DFT results

Crystal, Space group, Method, Average volume of nickel atoms by Bader partitioning [Å³], Average volume of copper atoms by Bader partitioning [Å³]
NiCu, "P6_3/mmc, No. 194", r²SCAN, 11.1, 10.7